- Sr<sub>2</sub>ZnN<sub>2</sub> (I4/mmm), Sr<sub>Zn</sub>: DD-RSH-CAM (+1/0) thermodynamic transition level above the valence band edge 0.81 eV, (+1/0) thermodynamic transition level below the conduction band edge 1.18 eV
- corundum-type indium sulfide, N<sub>S</sub>: HSE06 (+3/+2) thermodynamic transition level above the valence band edge 0.94 eV, (+3/+2) thermodynamic transition level below the conduction band edge 0.46 eV
- BaTb2S4 (Pnma), (001) surface, ending in S over BaS, from the bulk band edges: r²SCAN+rVV10 (remark: 4f levels left out) E<sub>vac</sub> − E<sub>VBM</sub> 5.9 eV
- ZnTa2O6 (P42/mnm), Sm on Zn's site, in the growth that favours it most: r²SCAN with HSE06 band edges (remark: further charges may be stable) formation energy ΔE<sub>f</sub> with the Fermi level at the center of the bandgap 0.65 eV